First-principles data

[LDA] CaCu3Si2Ge2O12 (C2/m) (remark: doubtful: it includes the strain energy of another functional's geometry): ΔE_mix vs. Im-3 CaCu3Ge4O12 and Im-3 CaCu3Si4O12 = 9.726 meV per atom
[GGA-PBEsol] tetragonal Ni5PtCoFe (P4/mmm), Zn on the Pt site (ZnPt), substituted fraction x = 1/4: lattice parameter a = 3.538 Å, c = 7.068 Å, mean dopant-site bond length (CN = 12) = 2.512 Å, relative change in volume per atom = -0.936 %
[r²SCAN+D3(BJ)-ATM] orthorhombic ZnSiO3 (Pnc2): me* = 0.33 m₀
[vdW-DF-cx] monoclinic Sn4Cu2Sr3(110) (C2/m), thickness t = 8.5 Å: calculated energy gap = 0.00 eV